Within r2SCAN, Zr3SiN [Cmcm] is found to have a volume of 16.6 Å³ per atom.
Neutral V_N (site 2 of 7) in AsIn8N7 [Pm] (cell size N_atoms = 32) was studied in PBEsol, where its density of states within about 0.4 eV of the Fermi level equals 0.134 states/eV per atom.
Au2Ba2LuScTe6 [C2/m] was studied in AM05, where its theoretical band gap equals 0.36 eV.
Within rev-vdW-DF2, a neutral W vacancy (next to 2 Mo and 6 Ta) in Ta5W6Mo [Immm] (24-atom cell) is found to have a density of states within about 0.4 eV of the Fermi level of 0.756 states/eV per atom.
O4TiV [Pca21] was studied in PBEsol+U, where its largest spin moment on one atom equals 1.014 μB.
Within PBEsol, Nb2Ru5Ti3 [P4/mmm] is found to have a density of states within about 0.2 eV of the Fermi level of 0.676 states/eV per atom, a shear modulus (Hill average) of 94.65 GPa, a Young's modulus (Hill average) of 251.4 GPa, an elastic constant C11 of 382.9 GPa, an elastic constant C12 of 156.3 GPa and an elastic constant C13 of 188.3 GPa.
Within HSE06, Si_P (site 2 of 3) in AsIn6P3Sb2 [Pm] (1 out of 6) (remark: doubtful: it includes the strain energy of another functional's geometry) is found to have a substitution energy of 1.64 eV.
Within PBEsol, Hg_Cd in CdNa2STe [P3m1] (1 out of 9) is found to have a substitution energy of 0.56 eV.
InLaSe3 [P21/m] was studied in PBEsol, where its electron effective mass equals 0.25 electron masses.
Within PBEsol, the (101) facet of Al2Cu4Y [I4/mmm] (11.9 Å thick layer) is found to have a density of states within about 0.2 eV of the Fermi level of 0.343 states/eV per atom.
YTaAl [P4/nmm] was studied in r2SCAN, where its volume equals 22.6 Å³ per atom.
The (100) facet of AsSr [Immm] (6.9 Å thick layer) was studied in r2SCAN, where its ionization energy equals 2.96 eV.
Within WC, Al12NiRu [Amm2] is found to have a density of states within about 0.4 eV of the Fermi level of 0.404 states/eV per atom.
Br_Cl in At2Cl2Cs2Sn [I4/mmm] (1 out of 10) was studied in r2SCAN+SOC (remark: doubtful: it includes the strain energy of another functional's geometry), where its substitution energy equals 0.32 eV.
Pd6SbSc [P4/mmm] was studied in r2SCAN, where its lattice constant a equals 5.633 Å, its lattice constant c equals 4.024 Å, its density equals 10.47 g/cm³, its mean distance to the nearest neighbour equals 2.799 Å and its mean distance from Sb to its 12 nearest neighbours equals 2.838 Å.
Neutral Rh_Zn (next to 12 Zn) in RhZn7 [Fm-3m] (cell size N_atoms = 32) was studied in PBEsol, where its density of states within about 0.4 eV of the Fermi level equals 0.366 states/eV per atom.